Computed values

r2SCAN meta-GGA predicts that an O atom (bonded to 4 Zn; 3.26 Å from the defect) at an O vacancy holding one H (charge +1; as H on metal; the missing O was bonded to 4 Zn; nearest metals Zn at 1.9 Å, Zn at 2.0 Å, Zn at 2.1 Å, Zn at 3.1 Å and Zn at 3.1 Å) in amorphous In-Zn-O with In:Zn = 1:5 (remark: not checked against measurements; a learned potential made the glass; without the cell's charged background, about 0.2 eV higher per unit of positive charge; with the core hole its sign may differ) has an O 1s binding energy shift without final-state effects, relative to the O average in the defect-free film of 0.07 eV and an initial-state ΔBE(O 1s) vs. the same atom without the defect of -0.27 eV.
TASK on r²SCAN geometries gives AlSb (F-43m) with Ge on 1.56% of the Sb sites (2.7×10²⁰ cm⁻³) (periodic array of neutral dopants, at the undoped r2SCAN+rVV10 lattice, no spin-orbit coupling) (remark: not checked against measurements) an rms hole–defect scattering matrix element of the dopant multiplied by supercell volume Ω, for q = 0.44 Å⁻¹ at 0.16 eV from the valence band maximum of 42 eV Å³.
TASK gives a 2Ga+1Al-backed N dangling-bond trap near Si3N4 on polar-face Al0.25Ga0.75N (1.0 Å into the Al0.25Ga0.75N from interface 2, the N face, (000-1), of Al0.25Ga0.75N against Si3N4) (remark: one site in one model; a metastable level in HSE06; the defect moves or rebonds away from this site; a nearby site is lower; a lower state of another sort isn't counted; involves a charge at which the stack's own anions bond to each other; the same calculation in HSE06 failed its lab check on Si and SiC) a (+1/0) charge transition level above the VBM of Al0.25Ga0.75N of 1.32 eV.
ωB97M-V/C-PCM//B3LYP-D4 predicts that the reaction of H3O⁺(aq) with the low-k SiOCH model cluster Si(CH3)(OH)2-CH3 that hydrolyzes the Si–C bond (3 further explicit waters, etchant at 1 mol/L, dissociative path) (remark: this method missed its lab check; probably too high, as the hydronium must stay beside the bond) has a ΔG of the reactant complex vs. separated reactants (25 °C) of 25.2 kJ mol⁻¹, a Gibbs energy of the first transition state relative to the separated reactants (Si-C breaks and H transfer, 25 °C) of 158.2 kJ/mol, a relative Gibbs free energy of the intermediate at 25 °C (bond broken and not replaced, separated reactants = 0) of 101.4 kJ mol⁻¹ and a ΔG(separated reactants → product complex) at 25 °C of -49.7 kJ mol⁻¹.
DD-PBE0 on HSE06 geometries gives the fluorine–scandium complex (F_C–Sc_Si) in 4H-silicon carbide (4H polytype, charge -1, spin 1/2, on the hexagonal site of Si and the quasi-cubic site of C, about Cs symmetry, nucleus: F with 1 Si at 1.61 Å and 1 Sc at 2.02 Å, part of the defect, 2.02 Å from the atom with the most spin) an isotropic part of the fluorine-19 hyperfine coupling of 40.5 MHz, an anisotropic ¹⁹F hyperfine constant b (A∥ = a + 2b) of 52.5 MHz and a local spin population from Voronoi analysis of 0.051 electrons.
optB88-vdW//rev-vdW-DF2 predicts that cyclo-[C(CH2CH3)CH2CH2CH2CH] on Al-terminated Ni2Al3(10-11) (remark: the same calculation in rev-vdW-DF2 missed its lab check) has an energy of adsorption (negative = exothermic) of -1.67 eV and a formation energy w.r.t. CH4(g) + H2(g) of 4.21 eV.
rev-vdW-DF2 gives the step with initial state cyclo[CCCH2CH2CH(O)CCHCH]* and final state CHCHCCH(O)CH2CH2CC* on Ir (100) (remark: not checked against measurements) a ΔE_rxn (species adsorbed separately) of -0.92 eV.
r²SCAN+rVV10 on rescaled r²SCAN geometries gives Cl migration by the interstitial mechanism in WSi2 [I4/mmm] (remark: not checked against measurements) a 3D migration energy barrier E_m without zero-point correction of 1.96 eV and an activation energy for three-dimensional migration including r2SCAN zero-point energy of 1.93 eV.
r²SCAN+rVV10 on rescaled r²SCAN geometries gives the bound N–vacancy pair, with the vacancy on the C site, in cubic titanium carbide (TiC) [Fm-3m] (N next to 6 Ti, including the vacancy's formation, N taken from N2 gas, removed C referred to the pure element) (remark: not checked against measurements) a heat of solution without zero-point correction of -2.37 eV and an impurity solution energy after r2SCAN zero-point correction of -2.35 eV.
ωB97M-V//ωB97X-D3(BJ) gives the reactant complex (RC) for the ligand-exchange reaction RhCl(PF3)2 + Al(C2H5)3 → Rh(C2H5)(PF3)2 + Al(C2H5)2Cl in the gas phase (singlet) (remark: not checked against measurements) an enthalpy minus the summed enthalpies of the isolated reactants, all at 298 K of -143.7 kJ mol⁻¹.
HSE06 hybrid DFT predicts that the carbon–sulfur complex (C_Ge–S_Ge) in diamond-cubic germanium [Fd-3m] (at the measured lattice, charge +1, spin 1/2, about C3v symmetry, nucleus: Ge with 4 Ge at 2.45 Å, 7.49 Å from the atom with the most spin, mean of 3 alike) (remark: the isotropic part lacks core polarization) has an isotropic hyperfine coupling A_iso of the ⁷³Ge nucleus of -1.40 MHz and a ⁷³Ge dipolar hyperfine constant T (A∥ = a_iso + 2T) of -0.36 MHz.
one-shot HSE06 on r²SCAN+rVV10 orbitals and geometries predicts that a free-standing (111) film of 6 cation layers cut from polar orthorhombic (Pca21) ZrO2 (polar axis c, with 1 × (OH⁻ added on the positive face and H⁺ added on the negative face), doped with 2 La for Zr and 1 O vacancy per 46 Å² cell, dopants in the outermost cation layer at the polarization's negative face) (remark: the same calculation in r2SCAN+rVV10 missed its lab check; includes a lasting rearrangement of the host; the doped film is only metastable with the dopants in the middle) has a segregation energy E_seg relative to the centre of the film (negative if favourable) of -1.031 eV per La.